formula	symmetry	system	method	remark	result
rhombohedral V3Mo4	R-3	-	PET-OMAD-S (machine-learned potential)	-	bulk modulus B 223 GPa
Mg5RhAg	P4/mmm	-	HSE06	-	elastic constant C33 73.06 GPa; elastic constant C44 22.10 GPa; Poisson's ratio (Voigt–Reuss–Hill average) 0.331; vL (polycrystal) 4.659 km/s; vt (polycrystal) 2.343 km/s; θD from elastic constants 288.9 K
CrCo2	Cmcm	+1% biaxial strain in the (001) plane	r2SCAN+rVV10	-	cell volume per atom 10.4 Å3/atom
tetragonal Ag4Si3	I4mm	-	MACE-MPA-0 (machine-learned potential)	-	softest optical mode frequency at q = 0 (negative if unstable) -49.11 cm⁻¹
hexagonal Ti3Sn	-	-0.75% uniaxial strain along [0001]	PBEsol	-	computed Eg 0.00 eV
tetragonal Sr2Co2GeSi	P4mm	-	HSE06	-	density of states within about 0.2 eV of the Fermi energy 0.380 states/eV per atom
hexagonal Ba2PtCuSb2	P-6m2	-1.5% biaxial strain in the (0001) plane	r²SCAN	-	density of states within about 0.2 eV of the Fermi energy 0.357 states/eV per atom; strain energy Es 6.813 meV per atom; average in-plane normal stress (+ tensile, − compressive) -2.498 GPa
magnesium diiodide	-	nanosheet	LDA	-	hole effective mass (harmonic mean over directions) 0.529 m₀
NbMnAl	P63/mmc	-	MACE-MPA-0 (machine-learned potential)	without LO-TO splitting	top zone-centre optical mode 334 cm⁻¹
tetragonal Li2MgPbS4	I-4	-	PET-MAD-S 1.6 (machine-learned potential)	-	softest optical mode frequency at q = 0 (negative if unstable) 102.4 cm⁻¹
TlGaCl6	C2	-	evGW@r2SCAN	-	optical absorption threshold at 10 per micron 5.564 eV; R(589 nm) 8.699 %; n(589 nm) 1.837; k (589 nm) 0.000; n(193 nm) 2.028; k (193 nm) 0.528
spinel cobalt ferrite	Fd-3m	-	rigid-ion Morse (force field)	-	cell volume per atom 10.3 Å3/atom
trigonal Zr2TiS2Se4	P3m1	-	HSE06+D3	-	computed Eg 0.57 eV
tetragonal Nb8Au	I4/mmm	+2% biaxial strain in the (001) plane	r²SCAN	-	cell volume per atom 18.3 Å3/atom
InBi	P4/nmm	-	WC	-	density of states within about 0.2 eV of the Fermi energy 0.291 states/eV per atom; avg. Fermi velocity vF 6.597 10⁵ m/s
tetragonal Ti2NbGa2	P4/mbm	-	r²SCAN	-	E_f -0.44 eV/atom